Simulation summary

short-circuited RuAl(110)/Hf<sub>0.5</sub>Zr<sub>0.5</sub>O<sub>2</sub>(001)/RuAl(110) capacitor with a ferroelectric Pca2_1 film, 8 cation planes thick, ordered alloy, CsCl-type RuAl strained to fit the film, abrupt single-domain model, polarization counted from cubic fluorite, with 1/2 H added for each outermost cation at its top interface, polarized toward the top interface; r2SCAN+rVV10 (remark: not checked against measurements); out-of-plane zero-field polarization of the structure at the film center, relative to cubic fluorite 56.5 μC cm⁻²; electric displacement D at the film center 57.2 μC cm⁻²; out-of-plane strain ε<sub>33</sub> at the film's midplane (reference: bulk at the same in-plane lattice) -0.2 %; average out-of-plane polar cation–anion displacement in the bulk 0.29 Å
shorted TiC/PbZr<sub>0.5</sub>Ti<sub>0.5</sub>O<sub>3</sub>/TiC ferroelectric capacitor (tetragonal P4mm film, all layers (001)-oriented), 17 cation planes thick, ending in PbO, ordered alloy, rock-salt TiC strained to fit the film, abrupt single-domain model; r2SCAN+rVV10 (remark: not checked against measurements; the electrode is strained by up to 7.7%; a band edge is near the Fermi level in r2SCAN+rVV10, so carriers may spill into the film); out-of-plane zero-field polarization of the structure at the film center 74.5 μC cm⁻²; electric displacement D at the film center 72.2 μC cm⁻²